Calculated properties

Compound; System; Functional; Result
adsorbate-free Ir(111) surface; ordered monolayer of the carboxylic acid C13H26O2 (R-COOH → RCOO* + ½ H2, R = dodecyl), 1-molecule cell, 3.93 molecules/nm²; rev-vdW-DF2; "gauche defect count of the molecular tails 0 per cell; average number of bonds to the surface 2 per molecule; bond length ⟨r(O_mol–Ir_surf)⟩ 2.12 Å"
pristine α-Al2O3(1-102); ordered monolayer of the amine C4H11N (R-NH2 → RNH2*, R = butyl), 1-molecule cell, 4.11 molecules/nm²; rev-vdW-DF2; "gauche defect count of the molecular tails 0 per cell; average number of bonds to the surface 1 per molecule; N–Al adsorption bond length (N of the molecule, Al of the surface) 2.02 Å"
adsorbate-free Ta(110) surface; ordered monolayer of the alcohol C12H26O (R-OH → RO* + ½ H2, R = dodecyl), 2-molecule cell, 5.21 molecules/nm²; rev-vdW-DF2; "gauche defect count of the molecular tails 0 per cell; average number of bonds to the surface 3 per molecule; bond length ⟨r(O_mol–Ta_surf)⟩ 2.23 Å"
adsorbate-free Rh(111) surface; ordered monolayer of the thiol C10H5F17S (R-SH → RS* + ½ H2, R = 1H,1H,2H,2H-perfluorodecyl), 1-molecule cell, 2.68 molecules/nm²; rev-vdW-DF2; "gauche defect count of the molecular tails 0 per cell; average number of bonds to the surface 3 per molecule; bond length ⟨r(S_mol–Rh_surf)⟩ 2.51 Å"
clean θ-TaN(0001) (Ta-terminated); ordered monolayer of the thiol C18H38S (R-SH → RS* + ½ H2, R = octadecyl), 2-molecule cell, 5.38 molecules/nm²; rev-vdW-DF2; "gauche defect count of the molecular tails 0 per cell; average number of bonds to the surface 3 per molecule; bond length ⟨r(S_mol–Ta_surf)⟩ 2.53 Å"